## clean (100)-oriented TiN surface, MoCl5 adsorbed on a full inhibitor layer of p-toluidine (bound by toluidine → C7H8N* + ½ H2; 5.6 per nm²), less one molecule per cell,, surface cell area 1.78 nm²
optB88-vdW//r²SCAN+rVV10 results
remark: not checked against measurements; the adsorbed precursor is ionized, so this holds only at about one per cell
E_ads of the molecule (negative = bound): -1.36 eV

## fluorine-functionalized amorphous HfO2 at a coverage of 6.7 F/nm², MoO2Cl2 adsorbed on a full inhibitor layer of (dimethylamino)trimethylsilane (bound by SiMe3(NMe2) + F* → C2H6N* + SiC3H9F; 2.5 per nm²), surface cell area 1.19 nm²
rev-vdW-DF2//r²SCAN+rVV10 results
remark: not checked against measurements; includes a rearrangement of the surface; one patch of a glass that a learned potential made; the slab has a lower form
E_ads of the molecule (negative = bound): -1.00 eV

## bare W(110), (cyclopentadienyl)tris(dimethylamido)hafnium adsorbed on a full inhibitor layer of 1-octanethiol (bound by OctSH → C8H17S* + ½ H2; 6.1 per nm²), less one molecule per cell,, 1.48 nm² cell
rev-vdW-DF2//r²SCAN+rVV10 results
remark: not checked against measurements
E_ads of the molecule (negative = bound): -0.54 eV